crystal	space group	case	functional	result
FeNiP₂Br₂	Pm, monoclinic	external pressure of 3 GPa	r2SCAN	DOS within ~0.2 eV of E_F 0.514 states/eV per atom
TaW2MoC4	Amm2	-	BLYP	DOS within ~0.2 eV of E_F 0.382 states/eV per atom
La₂Pd₂GaAs	Imm2, orthorhombic	-	optB88-vdW	DOS within ~0.2 eV of E_F 0.471 states/eV per atom
Hf₂ZrTiSi₄	Pm, monoclinic	-0.8% equibiaxial strain in (010)	RPBE	DOS within ~0.2 eV of E_F 0.249 states/eV per atom
ZrMoS₄	Cm, monoclinic	-	optB88-vdW	DOS within ~0.2 eV of E_F 0.624 states/eV per atom
ordered Hf₀.₇₅Ti₀.₂₅B	Cmmm, orthorhombic	-	PBEsol	DOS within ~0.2 eV of E_F 0.537 states/eV per atom
MnRhAg₂	Fm3̄m, cubic	external pressure of 3 GPa	LDA	DOS within ~0.2 eV of E_F 0.463 states/eV per atom; Fermi velocity averaged over the Fermi surface 4.321 10⁵ m/s; spin polarization near E_F -30.32 %; maximum local spin moment 3.830 μ_B
rock-salt ZrN	Fm-3m	-	r2SCAN	DOS within ~0.2 eV of E_F 0.316 states/eV per atom; Fermi velocity averaged over the Fermi surface 10.69 10⁵ m/s